- CHOH(ads) → COH(ads) + H(ads) on the W(110) surface: harmonic transition-state theory on rev-vdW-DF2 (remark: this method missed its lab check on barriers) log10(k$_{f}$/s⁻¹) at 200 °C 11.6, log10(k$_{f}$/s⁻¹) at 300 °C 11.9, log10(k$_{f}$/s⁻¹) at 400 °C 12.1, log₁₀(k_−1/s⁻¹), reverse step, per site with θ = 1 for each reacting adsorbate, T = 300 °C 3.3
- elementary step TaI$_{2}$* + * → TaI* + I* on TaSi$_{2}$(10-12) with Si termination: harmonic transition-state theory on rev-vdW-DF2 (remark: this method missed its lab check on barriers; the surface itself rearranges) log10(k$_{f}$/s⁻¹) at 200 °C 9.9, log10(k$_{f}$/s⁻¹) at 300 °C 10.4, log10(k$_{f}$/s⁻¹) at 400 °C 10.7, log₁₀(k_−1/s⁻¹), reverse step, per site with θ = 1 for each reacting adsorbate, T = 300 °C 9.9
- SiN(CH$_{3}$)$_{2}$* -> N(CH$_{3}$)$_{2}$* + Si* on NbSi$_{2}$(10-12) with Si termination: harmonic transition-state theory on rev-vdW-DF2 (remark: this method missed its lab check on barriers; a lower path, on which other bonds change too, may exist) log10(k$_{f}$/s⁻¹) at 200 °C 3.5, log10(k$_{f}$/s⁻¹) at 300 °C 5.0, log10(k$_{f}$/s⁻¹) at 400 °C 6.0, log₁₀(k_−1/s⁻¹), reverse step, per site with θ = 1 for each reacting adsorbate, T = 300 °C 5.5
- dissociation of Al(N(CH$_{3}$)$_{2}$)3Br* into Al(N(CH$_{3}$)$_{2}$)2Br* and N(CH$_{3}$)$_{2}$* on Al/Sc-terminated Al$_{3}$Sc(111): harmonic transition-state theory on optB88-vdW//rev-vdW-DF2 (remark: the same calculation in rev-vdW-DF2 missed its lab check on barriers) log10(k$_{f}$/s⁻¹) at 200 °C 6.4, log10(k$_{f}$/s⁻¹) at 300 °C 7.7, log10(k$_{f}$/s⁻¹) at 400 °C 8.6, log₁₀(k_−1/s⁻¹), reverse step, per site with θ = 1 for each reacting adsorbate, T = 300 °C 5.7
- loss of a C atom from CHC* to the Ru(10-11) surface, leaving CH* + C*: harmonic transition-state theory on r2SCAN+rVV10//rev-vdW-DF2 (remark: the same calculation in rev-vdW-DF2 missed its lab check on barriers) log10(k$_{f}$/s⁻¹) at 200 °C 7.7, log10(k$_{f}$/s⁻¹) at 300 °C 8.6, log10(k$_{f}$/s⁻¹) at 400 °C 9.3, log₁₀(k_−1/s⁻¹), reverse step, per site with θ = 1 for each reacting adsorbate, T = 300 °C -2.0
- decomposition of adsorbed COH to adsorbed OH and adsorbed atomic carbon on Al/Rh-terminated RhAl(110): harmonic transition-state theory on RPBE//rev-vdW-DF2 log10(k$_{f}$/s⁻¹) at 200 °C 1.6, log10(k$_{f}$/s⁻¹) at 300 °C 3.6, log10(k$_{f}$/s⁻¹) at 400 °C 4.9, log₁₀(k_−1/s⁻¹), reverse step, per site with θ = 1 for each reacting adsorbate, T = 300 °C 9.5
- CH$_{2}$CO* → CH$_{2}$* + CO* on Mo(110): harmonic transition-state theory on r2SCAN+rVV10//rev-vdW-DF2 (remark: the same calculation in rev-vdW-DF2 missed its lab check on barriers) log10(k$_{f}$/s⁻¹) at 200 °C 6.3, log10(k$_{f}$/s⁻¹) at 300 °C 7.5, log10(k$_{f}$/s⁻¹) at 400 °C 8.3, log₁₀(k_−1/s⁻¹), reverse step, per site with θ = 1 for each reacting adsorbate, T = 300 °C 3.6, log10 of the reactive uptake coefficient per gas-surface collision at T = 300 °C 0.0
- IrO(hfac)* dissociation to IrO* + hfac* on the (111) face of iridium, hfac: hexafluoroacetylacetonate: harmonic transition-state theory on RPBE//rev-vdW-DF2 log10(k$_{f}$/s⁻¹) at 200 °C 13.0, log10(k$_{f}$/s⁻¹) at 300 °C 13.1, log10(k$_{f}$/s⁻¹) at 400 °C 13.1, log₁₀(k_−1/s⁻¹), reverse step, per site with θ = 1 for each reacting adsorbate, T = 300 °C 4.2
- the reaction CH3CH* → CH2CH* + H* on Ni/Si-terminated NiSi(010) (axes b < a < c): harmonic transition-state theory on RPBE//rev-vdW-DF2 (remark: the barrier may be too low, as DFT didn't follow the whole path) log10(k$_{f}$/s⁻¹) at 200 °C 0.1, log10(k$_{f}$/s⁻¹) at 300 °C 2.2, log10(k$_{f}$/s⁻¹) at 400 °C 3.7, log₁₀(k_−1/s⁻¹), reverse step, per site with θ = 1 for each reacting adsorbate, T = 300 °C 4.5
- reaction MoCl4* + SiCl3* → MoCl3* + SiCl4* on Si-terminated hexagonal MoSi2(10-11): harmonic transition-state theory on RPBE//rev-vdW-DF2 (remark: the surface itself rearranges; only an estimate, as no saddle converged; further bonds break past the saddle) common logarithm of the rate constant of the forward reaction in s⁻¹ per site, at 200 °C and unit coverages 5.8, common logarithm of the rate constant of the forward reaction in s⁻¹ per site, at 300 °C and unit coverages 7.0, common logarithm of the rate constant of the forward reaction in s⁻¹ per site, at 400 °C and unit coverages 7.8, log₁₀(k_−1/s⁻¹), reverse step, per site with θ = 1 for each reacting adsorbate, T = 300 °C 1.9
- reaction Co(iPr-dad)2* → Co(iPr-dad)* + iPr-dad* on Si-terminated CoSi2(111) precovered with 4.0 I per nm², 1.49 nm² cell, iPr-dad: 1,4-diisopropyl-1,4-diazabutadiene: harmonic transition-state theory on r2SCAN+rVV10//rev-vdW-DF2 (remark: the same calculation in rev-vdW-DF2 missed its lab check on clean surfaces' barriers; the path may rise further; only an estimate, as no saddle converged; may be too fast, as any rise to the separated fragments isn't counted) log10(k$_{f}$/s⁻¹) at 200 °C -1.0, log10(k$_{f}$/s⁻¹) at 300 °C 1.4, log10(k$_{f}$/s⁻¹) at 400 °C 3.0, log10(s$_{r}$) at 300 °C, with s$_{r}$ the reactive sticking coefficient without blocking by the layer -12.7
- elementary step Al(C₂H₅)₃Cl* + RuCl₃* → Al(C₂H₅)₂Cl* + Ru(C₂H₅)Cl₃* on Al-terminated RuAl(100): harmonic transition-state theory on optB88-vdW//rev-vdW-DF2 (remark: the same calculation in rev-vdW-DF2 missed its lab check on barriers; a pose with a barely broken bond is lower; a bond is so stretched that an adsorbate may be little more than its pieces; close to its periodic image, so may depend on the cell's size; the barrier may be far too high, as the path may not begin at the reactant's lowest pose; only an estimate, as no saddle converged) common logarithm of the rate constant of the forward reaction in s⁻¹ per site, at 200 °C and unit coverages -1.5, common logarithm of the rate constant of the forward reaction in s⁻¹ per site, at 300 °C and unit coverages 0.5, common logarithm of the rate constant of the forward reaction in s⁻¹ per site, at 400 °C and unit coverages 1.9
- reaction Ta((CH3)3CN)(N(CH3)2)2(NH2)* → Ta((CH3)3CN)(N(CH3)2)2(NH)* + H* on N-terminated ε-TaN(10-11): harmonic transition-state theory on r2SCAN+rVV10//rev-vdW-DF2 (remark: the same calculation in rev-vdW-DF2 missed its lab check on barriers) log10(k$_{f}$/s⁻¹) at 200 °C 7.1, log10(k$_{f}$/s⁻¹) at 300 °C 8.5, log10(k$_{f}$/s⁻¹) at 400 °C 9.5, log₁₀(k_−1/s⁻¹), reverse step, per site with θ = 1 for each reacting adsorbate, T = 300 °C -3.9
- reaction Co(Me-amd)2* → Co(CH3NC(CH3)NCH2)(Me-amd)* + H* on Co/Si-terminated CoSi(100) precovered with 6.4 Cl per nm², 1.56 nm² cell, Me-amd: N,N'-dimethylacetamidinate: harmonic transition-state theory on r2SCAN+rVV10//rev-vdW-DF2 (remark: the same calculation in rev-vdW-DF2 missed its lab check on clean surfaces' barriers; the energy of spin polarization is rev-vdW-DF2's; the slab's lower magnetic state isn't used; may be too fast, as any rise to the separated fragments isn't counted; may be bound too weakly, as this method favours another spin) log10(k$_{f}$/s⁻¹) at 200 °C 2.9, log10(k$_{f}$/s⁻¹) at 300 °C 4.8, log10(k$_{f}$/s⁻¹) at 400 °C 6.1, log10(s$_{r}$) at 300 °C, with s$_{r}$ the reactive sticking coefficient without blocking by the layer 0.0
- CCN(ads) → C2(ads) + N(ads) on the Rh(211) surface: harmonic transition-state theory on r2SCAN+rVV10//rev-vdW-DF2 (remark: the same calculation in rev-vdW-DF2 missed its lab check on barriers; the slab's lower magnetic state isn't used) log10(k$_{f}$/s⁻¹) at 200 °C -3.5, log10(k$_{f}$/s⁻¹) at 300 °C -0.7, log10(k$_{f}$/s⁻¹) at 400 °C 1.3, log₁₀(k_−1/s⁻¹), reverse step, per site with θ = 1 for each reacting adsorbate, T = 300 °C -6.7
- SiHCl$_{3}$_ad → SiCl$_{3}$_ad + H_ad on TiSi$_{2}$(021) (C49 phase, Si termination, axes b > c > a): harmonic transition-state theory on r2SCAN+rVV10//rev-vdW-DF2 (remark: the same calculation in rev-vdW-DF2 missed its lab check on barriers) log10(k$_{f}$/s⁻¹) at 200 °C 10.0, log10(k$_{f}$/s⁻¹) at 300 °C 10.3, log10(k$_{f}$/s⁻¹) at 400 °C 10.6, log₁₀(k_−1/s⁻¹), reverse step, per site with θ = 1 for each reacting adsorbate, T = 300 °C 1.6, log10 of the reactive uptake coefficient per gas-surface collision at T = 300 °C -2.9
- surface reaction IrH(PF$_{3}$)$_{4}$(a) → IrH(PF$_{3}$)$_{3}$(a) + PF$_{3}$(a) over Si-terminated IrSi(011) (axes b < a < c): harmonic transition-state theory on r2SCAN+rVV10//rev-vdW-DF2 (remark: the same calculation in rev-vdW-DF2 missed its lab check on barriers; no saddle, as the path falls straight to the products) log10(k$_{f}$/s⁻¹) at 200 °C 9.3, log10(k$_{f}$/s⁻¹) at 300 °C 9.9, log10(k$_{f}$/s⁻¹) at 400 °C 10.4, log₁₀(k_−1/s⁻¹), reverse step, per site with θ = 1 for each reacting adsorbate, T = 300 °C -10.4, log10 of the reactive uptake coefficient per gas-surface collision at T = 300 °C 0.0
- Al(CH$_{3}$CH(CH$_{2}$)CH$_{3}$)F$_{2}$* → AlF$_{2}$* + CH$_{3}$CH(CH$_{2}$)CH$_{3}$* on NiAl(110) (mixed Al/Ni termination): harmonic transition-state theory on optB88-vdW//rev-vdW-DF2 (remark: the same calculation in rev-vdW-DF2 missed its lab check on barriers) log10(k$_{f}$/s⁻¹) at 200 °C 3.6, log10(k$_{f}$/s⁻¹) at 300 °C 5.3, log10(k$_{f}$/s⁻¹) at 400 °C 6.4, log₁₀(k_−1/s⁻¹), reverse step, per site with θ = 1 for each reacting adsorbate, T = 300 °C 11.1, log10 of the reactive uptake coefficient per gas-surface collision at T = 300 °C 0.0
- the reaction CuI* + Si* → Cu* + SiI* on Cu(111): harmonic transition-state theory on r2SCAN+rVV10//rev-vdW-DF2 (remark: the same calculation in rev-vdW-DF2 missed its lab check on barriers; only an estimate, as no saddle converged) common logarithm of the rate constant of the forward reaction in s⁻¹ per site, at 200 °C and unit coverages 7.7, common logarithm of the rate constant of the forward reaction in s⁻¹ per site, at 300 °C and unit coverages 8.6, common logarithm of the rate constant of the forward reaction in s⁻¹ per site, at 400 °C and unit coverages 9.3, log₁₀(k_−1/s⁻¹), reverse step, per site with θ = 1 for each reacting adsorbate, T = 300 °C 13.1
- scission of SiI$_{2}$* into SiI* and I* on the (011) face of PtSi terminated by Si (axes b < a < c): harmonic transition-state theory on optB88-vdW//rev-vdW-DF2 (remark: the same calculation in rev-vdW-DF2 missed its lab check on barriers) log10(k$_{f}$/s⁻¹) at 200 °C 11.7, log10(k$_{f}$/s⁻¹) at 300 °C 11.9, log10(k$_{f}$/s⁻¹) at 400 °C 11.9, log₁₀(k_−1/s⁻¹), reverse step, per site with θ = 1 for each reacting adsorbate, T = 300 °C 7.8, log10 of the reactive uptake coefficient per gas-surface collision at T = 300 °C 0.0
- the reaction CH3CC* → CH3C* + C* on Al-terminated γ-TiAl(110): harmonic transition-state theory on optB88-vdW//rev-vdW-DF2 (remark: the same calculation in rev-vdW-DF2 missed its lab check on barriers) log10(k$_{f}$/s⁻¹) at 200 °C 1.1, log10(k$_{f}$/s⁻¹) at 300 °C 3.2, log10(k$_{f}$/s⁻¹) at 400 °C 4.7, log₁₀(k_−1/s⁻¹), reverse step, per site with θ = 1 for each reacting adsorbate, T = 300 °C 2.6
- the reaction CH* + O* → OH* + C* on Pt(111): harmonic transition-state theory on RPBE//rev-vdW-DF2 common logarithm of the rate constant of the forward reaction in s⁻¹ per site, at 200 °C and unit coverages -6.6, common logarithm of the rate constant of the forward reaction in s⁻¹ per site, at 300 °C and unit coverages -3.1, common logarithm of the rate constant of the forward reaction in s⁻¹ per site, at 400 °C and unit coverages -0.6, log₁₀(k_−1/s⁻¹), reverse step, per site with θ = 1 for each reacting adsorbate, T = 300 °C 1.1
- reaction Ta(N(CH3)2)2* + H* → Ta(N(CH3)2)* + HN(CH3)2* on Al-terminated Al3Ta(110): harmonic transition-state theory on r2SCAN+rVV10//rev-vdW-DF2 (remark: the same calculation in rev-vdW-DF2 missed its lab check on barriers; the saddle is only one stage's, and another may be higher; DFT didn't follow the whole path) common logarithm of the rate constant of the forward reaction in s⁻¹ per site, at 200 °C and unit coverages -0.7, common logarithm of the rate constant of the forward reaction in s⁻¹ per site, at 300 °C and unit coverages 1.9, common logarithm of the rate constant of the forward reaction in s⁻¹ per site, at 400 °C and unit coverages 3.8, log₁₀(k_−1/s⁻¹), reverse step, per site with θ = 1 for each reacting adsorbate, T = 300 °C 4.7
- elementary step cyclo[C(CH$_{2}$CH$_{3}$)(SiH)CHCHCHCH]_ads → cyclo[C(CH$_{2}$CH$_{3}$)(Si)CHCHCHCH]_ads + H_ads at the Si-terminated NiSi$_{2}$(111) surface: harmonic transition-state theory on RPBE//rev-vdW-DF2 log10(k$_{f}$/s⁻¹) at 200 °C 6.5, log10(k$_{f}$/s⁻¹) at 300 °C 7.9, log10(k$_{f}$/s⁻¹) at 400 °C 8.9, log₁₀(k_−1/s⁻¹), reverse step, per site with θ = 1 for each reacting adsorbate, T = 300 °C 8.9